Computed values

pre-reaction complex of the gas-phase protolysis WBr5 + CH3SH → W(CH3S)Br4 + HBr, spin doublet; ωB97X-D3(BJ); H-Br distance (bond that the reaction forms) 2.91 Å; H-Br Mayer bond order (bond that the reaction forms) 0.00